Simulation summary

1. Si0.5Ge0.5(100)-(2×1), with one H on each dimer atom, then modified (H replaced by Cl: 3.3 per nm²), recoil ejection of SiCl from the surface, kick along the outward normal to the group SiCl as a whole, which has 2 Si-Si and 1 Si-Ge bonds to the surface and whose Si lies 2.00 Å below the highest atom, 1.22 nm² cell at 0 K, one trajectory after a recoil of 9.558 eV: r2SCAN molecular dynamics largest displacement in the slab (as the SiCl comes clear) 0.96 Å